Simulation summary

* MnHgSeTe (P3m1, no. 156): MS-PBEl (remark: not the ground state; doubtful: it includes the strain energy of another functional's geometry) formation energy -0.35 eV/atom
* CaC2-type BaO2, shear strain of +3.6% between the [001] and [110] directions: PBEsol static dielectric constant 16.2 [experimental value: unstrained BaO2 (C11, I4/mmm): static permittivity = 10.7 (at 2 MHz)]
* HfTiAu (P4/nmm): optB88-vdW computed band gap 0.00 eV
* Mg4SrS2O3 (Cm, no. 8): PBEsol mean electronic relative permittivity 4.145, long-wavelength refractive index (mean over directions) 2.036
* RuZrK2O6 (Fm-3m, no. 225): LDA (remark: doubtful: it includes the strain energy of another functional's geometry) formation energy -2.30 eV/atom
* GeSi7 (Cm, no. 8): HSE06 computed band gap 1.14 eV
* W2GeSi3 (P4/nmm): TM density of states within about 0.4 eV of the Fermi level 0.153 states/eV per atom
* Al3B2As5 (Imm2, no. 44): r2SCAN electron effective mass 0.31 m_e